Simulation summary

When the point defect Fe_{Hf}[0] (8-fold site) in Hf4FeZn3 [P4/mmm] (32-atom supercell) is calculated with DFT (r2SCAN), the electronic DOS in a window of about ±0.4 eV centered on the Fermi energy is 0.561 states/eV per atom, the spin polarisation of the electronic states near the Fermi level is 7.17 %, the net magnetic moment of the simulation cell (spin only) is 2.092 μ_B and the maximum site-projected spin moment is 1.510 μ_B.